{"formula": "silanol-terminated SiO2(101) in the α-cristobalite structure, αOH = 4.9 OH/nm² (single silanols only)", "case": "reaction Ru(chd)(CO)3 → Ru(chd)(CO)2* + CO (neutral ligand's displacement; chd = 1,3-cyclohexadiene), surface supercell of 1.63 nm²", "xc": "rev-vdW-DF2//r2SCAN+rVV10", "remark": "not checked against measurements", "adsorption energy of the reactant before it reacts (negative values mean binding) [eV]": -0.55, "reaction energy ΔE, separated reactants → separated products [eV]": 1.00, "reaction energy at the most stable site found, from separated reactants to separated products [eV]": 0.84, "reaction energy from separated reactants to adsorbed products, before desorption [eV]": 0.84, "product desorption energy [eV]": 0.16}
{"formula": "germanium (100) surface in the 2×1 reconstruction with one bromine atom at each end of every dimer", "case": "etch step (*Ge)2(*GeBr)GeBr + HBr(g) → (*Ge)2GeBr2 + *GeHBr (HBr breaking the Ge-Ge dimer bond), in-plane cell area of 1.28 nm²", "xc": "rev-vdW-DF2//r2SCAN+rVV10", "remark": "not checked against measurements", "ΔE_ads prior to reaction (< 0 when bound) [eV]": -0.19, "ΔE (separated reactants → product) [eV]": 0.38}